Simulation summary

We ran r2SCAN+rVV10 on GaSc2Te (P63/mmc) (remark: with most of the surface rearranged) and found that its contribution of {0001} to the surface area of the equilibrium crystal shape (ECS) is 0.8 %. When Au15Pt (P-6m2) is calculated with r2SCAN, the contribution of {0001} to the surface area of the equilibrium crystal shape (ECS) is 23.2 %. When SnRh2K (P63/mmc) is calculated with r2SCAN, the contribution of {0001} to the surface area of the equilibrium crystal shape (ECS) is 39 %. When layered cesium antimony iodide is calculated with r2SCAN+rVV10, the contribution of {0001} to the surface area of the equilibrium crystal shape (ECS) is 30 %. We ran r2SCAN on MnZr6Te2 (P-62m) and found that its contribution of {0001} to the surface area of the equilibrium crystal shape (ECS) is 3.1 %. When Ir2PbO6 (P-31m) is calculated with r2SCAN, the contribution of {0001} to the surface area of the equilibrium crystal shape (ECS) is 30.8 %. We ran r2SCAN on Cu2Pd3Ca (P6/mmm) (face: (0 0 1)) and found that its contribution of {0001} to the surface area of the equilibrium crystal shape (ECS) is 5.9 %. When SnAlMg14 (P-6m2) is calculated with r2SCAN, the contribution of {0001} to the surface area of the equilibrium crystal shape (ECS) is 26.9 %. When Ga2Al4O9 (P-3c1) is calculated with r2SCAN, the contribution of {0001} to the surface area of the equilibrium crystal shape (ECS) is 21.5 %. When Rh3YB2 (P6/mmm) is calculated with r2SCAN+rVV10, the contribution of {0001} to the surface area of the equilibrium crystal shape (ECS) is 0.4 %. We ran r2SCAN on ZnMg15 (P-6m2) and found that its contribution of {0001} to the surface area of the equilibrium crystal shape (ECS) is 22.1 %.